Computed values

We ran r2SCAN on polar orthorhombic HfO2 (space group Pca2_1) with 12.5% of the cations replaced by Sc and 12.5% by Ta (zero pressure, single Hf24Sc4Ta4O64 SQS realization, uniform (no nucleation or domain walls) switching through the tetragonal phase) (remark: the same calculation in r2SCAN+rVV10 missed its lab check; the tetragonal structure is distorted; real films switch at far lower fields) and found that its theoretical intrinsic coercivity from the steepest slope of the polarization-reversal path, forward is 16.4 MV/cm and its intrinsic coercive field from max. dE/dP along the path, backward switching is 17.8 MV/cm.
When polar orthorhombic (Pca21) ZrO2 with Ga on 3.12% of the cation sites, Sc on 3.12% of the cation sites and compensating vacancies on 1.56% of the O sites (stress-free, one quasi-random Zr30GaScO63 cell, uniform polarization reversal with oxygen crossing the cation planes, through Pbcm) is calculated with r2SCAN+rVV10 (remark: this method missed its lab check; real films switch at far lower fields), the theoretical intrinsic coercivity from the steepest slope of the polarization-reversal path, forward is 13.3 MV/cm and the intrinsic coercive field from max. dE/dP along the path, backward switching is 13.1 MV/cm.
We ran r2SCAN+rVV10 on polar orthorhombic HfO2 (space group Pca2_1) with 12.5% of the cations replaced by In and 12.5% by Ta (stress-free, one Hf24In4Ta4O64 SQS, homogeneous ferroelectric reversal, oxygen shifting across the cation planes via the Pbcm phase) (remark: this method missed its lab check; real films switch at far lower fields) and found that its theoretical intrinsic coercivity from the steepest slope of the polarization-reversal path, forward is 18.8 MV/cm and its intrinsic coercive field from max. dE/dP along the path, backward switching is 17.1 MV/cm.
We ran LDA on Ga-doped wurtzite Al0.75Sc0.25N with Ga on 16.7% of cation sites ((0001) thin film, in-plane biaxial strain -1%, one Al28Sc12Ga8N48 quasirandom supercell, homogeneous ferroelectric switching along the path through the planar h-BN-like configuration) (remark: the same calculation in r2SCAN+rVV10 missed its lab check; real films switch at far lower fields) and found that its theoretical intrinsic coercivity from the steepest slope of the polarization-reversal path, forward is 31.0 MV/cm and its intrinsic coercive field from max. dE/dP along the path, backward switching is 30.9 MV/cm.
When Gd-doped wurtzite AlN with Gd on 8.33% of cation sites ((0001) thin film, in-plane biaxial strain -3%, one Al44Gd4N48 quasirandom supercell, homogeneous ferroelectric switching along the path through the planar h-BN-like configuration) is calculated with LDA (remark: the same calculation in r2SCAN+rVV10 missed its lab check; real films switch at far lower fields), the theoretical intrinsic coercivity from the steepest slope of the polarization-reversal path, forward is 59.0 MV/cm and the intrinsic coercive field from max. dE/dP along the path, backward switching is 60.2 MV/cm.
We ran r2SCAN+rVV10 on Er-doped wurtzite AlN with Er on 16.7% of cation sites (zero stress, one Al40Er8N48 SQS supercell, coherent switching path through the planar layered-hexagonal structure) (remark: this method missed its lab check; real films switch at far lower fields) and found that its theoretical intrinsic coercivity from the steepest slope of the polarization-reversal path, forward is 27.0 MV/cm and its intrinsic coercive field from max. dE/dP along the path, backward switching is 26.7 MV/cm.
We ran PBEsol on Hf0.5Zr0.5O2 (polar orthorhombic Pca2₁) doped with Y on 6.25% of the cation sublattice and charge-balanced by vacancies on 1.56% of O sites (Hf15Zr15Y2O63 SQS (one configuration), (111) film strained biaxially by 0%, collective polarization reversal, anions crossing the cation planes, Pbcm-mediated) (remark: the same calculation in r2SCAN+rVV10 missed its lab check; real films switch at far lower fields) and found that its theoretical intrinsic coercivity from the steepest slope of the polarization-reversal path, forward is 18.0 MV/cm and its intrinsic coercive field from max. dE/dP along the path, backward switching is 17.0 MV/cm.
We ran r2SCAN on polar orthorhombic HfO2 containing Si on 6.25% of the cation sites in a planar arrangement, adjacent cation planes normal to the b axis being filled in turn (homogeneous switching via polar/spacer layer exchange, stress-free Hf30Si2O64 cell) (remark: the same calculation in r2SCAN+rVV10 missed its lab check; real films switch at far lower fields) and found that its theoretical intrinsic coercivity from the steepest slope of the polarization-reversal path, forward is 3.8 MV/cm and its intrinsic coercive field from max. dE/dP along the path, backward switching is 3.5 MV/cm.